Calculated properties

Crystal & Symmetry & observed & Theory & Shear elastic modulus [GPa] & Young's modulus [GPa] \\
\hline
triclinic Bi7Ta3O18 & P1 & - & r2SCAN & 49 & 122 \\
orthorhombic Rb3InBi2 & Ibam & - & r2SCAN+rVV10 & 6 & 15 \\
Ni2Ge3O8 & C2/m & - & r2SCAN+U & 80 & 207 \\
orthorhombic ZnSnN2 & Pna21 & - & r2SCAN+rVV10 & 69 & 181 \\
hcp Mg & P63/mmc & shear modulus = 17 GPa (approximate engineering value), Young's modulus = 45 GPa (hexagonal) & r2SCAN+rVV10 & 22 & 56 \\
tetragonal Sr5Ni2Bi & I4/mcm & - & r2SCAN & 14 & 35 \\
tetragonal TmPd5Si & P4/mmm & - & r2SCAN & 64 & 170 \\
Mg3CoCr8F48 & P-1 & - & r2SCAN+U+rVV10 & 20 & 47 \\
monoclinic IrNb15N20 & Cm & - & r2SCAN & 142 & 365 \\
orthorhombic Mg5MnRh6 & Cmmm & - & r2SCAN & 73 & 185 \\
orthorhombic Bi2I4O13 & P212121 & - & r2SCAN+rVV10 & 26 & 65 \\
SrSi7N10 & Pc & - & r2SCAN+rVV10 & 104 & 258 \\
TaFePt2 & I4/mmm & - & r2SCAN & 118 & 306 \\
hexagonal YScIn & P63/mmc & - & r2SCAN+rVV10 & 40 & 99 \\
rhombohedral Ba3ZnO4 & R-3c & - & r2SCAN & 34 & 89 \\
monoclinic Tl2CdTe2 & P21/c & - & r2SCAN & 7 & 19 \\
cubic Li3Au & Fm-3m & - & r2SCAN+rVV10 & 10 & 28 \\
triclinic Zr6ZnN & P-1 & - & r2SCAN & 49 & 128 \\
hexagonal MnCoGe & P63mc & - & r2SCAN & 61 & 158 \\
InN & - & - & r2SCAN & 57 & 150 \\
tetragonal ordered In0.5Al0.5Sb & P-4m2 & - & r2SCAN & 27 & 69 \\
Zr2V3Si4 & Pnma & - & r2SCAN & 119 & 291 \\
trigonal Ti2W & P-3m1 & - & r2SCAN & 53 & 143 \\
orthorhombic CrAu5 & Cmmm & - & r2SCAN & 30 & 84 \\